{"formula": "CsCaCO3F", "sg": "P-62m", "case": "p-type conduction", "xc": "r²SCAN + spin-orbit coupling", "remark": "The holes are so heavy that they may hop rather than move in bands, which the calculation assumes", "thermopower at 300 K for a doping level of 1e+18 cm⁻³ [μV K⁻¹]": 690, "thermopower at 300 K for a doping level of 1e+19 cm⁻³ [μV K⁻¹]": 492, "thermopower at 300 K for a doping level of 1e+20 cm⁻³ [μV K⁻¹]": 294, "thermopower at 300 K for a doping level of 1e+21 cm⁻³ [μV K⁻¹]": 101}
{"formula": "AlAgGeS4", "sg": "I-4", "case": "p-type conduction", "xc": "r²SCAN + spin-orbit coupling", "thermopower at 300 K for a doping level of 1e+18 cm⁻³ [μV K⁻¹]": 667, "thermopower at 300 K for a doping level of 1e+19 cm⁻³ [μV K⁻¹]": 469, "thermopower at 300 K for a doping level of 1e+20 cm⁻³ [μV K⁻¹]": 278, "thermopower at 300 K for a doping level of 1e+21 cm⁻³ [μV K⁻¹]": 119}
{"formula": "Zn2SnTe4", "sg": "P-42m", "case": "holes", "xc": "r²SCAN + spin-orbit coupling", "remark": "The undoped crystal's own electrons and holes change the coefficient by 10 μV/K or more up to 10¹⁹ per cm³ at 300 K, up to 10²⁰ at 600 K and up to 10²⁰ at 900 K, and the second set's often at heavier doping and lower temperature too. Those values, of which some even have their sign reversed, hang on the gap, and on giving electrons and holes the same relaxation time. r2SCAN usually makes a gap too narrow. HSE06 gives these bands a gap of 0.19 eV", "thermopower at 300 K for a doping level of 1e+18 cm⁻³ [μV K⁻¹]": -39, "thermopower at 300 K for a doping level of 1e+19 cm⁻³ [μV K⁻¹]": 145, "thermopower at 300 K for a doping level of 1e+20 cm⁻³ [μV K⁻¹]": 105, "thermopower at 300 K for a doping level of 1e+21 cm⁻³ [μV K⁻¹]": 41}
{"formula": "Pt(SO4)2 (platinic sulfate)", "sg": "C2/m", "case": "electrons as charge carriers", "xc": "r²SCAN + spin-orbit coupling", "thermopower at 300 K for a doping level of 1e+18 cm⁻³ [μV K⁻¹]": -645, "thermopower at 300 K for a doping level of 1e+19 cm⁻³ [μV K⁻¹]": -447, "thermopower at 300 K for a doping level of 1e+20 cm⁻³ [μV K⁻¹]": -255, "thermopower at 300 K for a doping level of 1e+21 cm⁻³ [μV K⁻¹]": -100}
{"formula": "Ca2Nb2O7 (calcium pyroniobate)", "sg": "C2/m", "case": "electrons as charge carriers", "xc": "r²SCAN + spin-orbit coupling", "thermopower at 300 K for a doping level of 1e+18 cm⁻³ [μV K⁻¹]": -739, "thermopower at 300 K for a doping level of 1e+19 cm⁻³ [μV K⁻¹]": -541, "thermopower at 300 K for a doping level of 1e+20 cm⁻³ [μV K⁻¹]": -342, "thermopower at 300 K for a doping level of 1e+21 cm⁻³ [μV K⁻¹]": -144}
{"formula": "wolframite indium orthotantalate", "case": "p-type conduction", "xc": "r²SCAN + spin-orbit coupling", "thermopower at 300 K for a doping level of 1e+18 cm⁻³ [μV K⁻¹]": 698, "thermopower at 300 K for a doping level of 1e+19 cm⁻³ [μV K⁻¹]": 500, "thermopower at 300 K for a doping level of 1e+20 cm⁻³ [μV K⁻¹]": 309, "thermopower at 300 K for a doping level of 1e+21 cm⁻³ [μV K⁻¹]": 159}
{"formula": "K2Cd(N3)4", "sg": "C2/m", "case": "electrons", "xc": "HSE06 + spin-orbit coupling", "thermopower at 300 K for a doping level of 1e+18 cm⁻³ [μV K⁻¹]": -701, "thermopower at 300 K for a doping level of 1e+19 cm⁻³ [μV K⁻¹]": -503, "thermopower at 300 K for a doping level of 1e+20 cm⁻³ [μV K⁻¹]": -304, "thermopower at 300 K for a doping level of 1e+21 cm⁻³ [μV K⁻¹]": -105}
{"formula": "α-germanium(II) selenide", "case": "electrons as charge carriers", "xc": "r²SCAN + spin-orbit coupling", "remark": "The undoped crystal's own electrons and holes change the coefficient by 10 μV/K or more up to 10¹⁸ per cm³ at 900 K, and the second set's often at heavier doping and lower temperature too. Those values hang on the gap, and on giving electrons and holes the same relaxation time. r2SCAN usually makes a gap too narrow. HSE06 gives these bands a gap of 1.34 eV", "thermopower at 300 K for a doping level of 1e+18 cm⁻³ [μV K⁻¹]": -441, "thermopower at 300 K for a doping level of 1e+19 cm⁻³ [μV K⁻¹]": -251, "thermopower at 300 K for a doping level of 1e+20 cm⁻³ [μV K⁻¹]": -129, "thermopower at 300 K for a doping level of 1e+21 cm⁻³ [μV K⁻¹]": -46}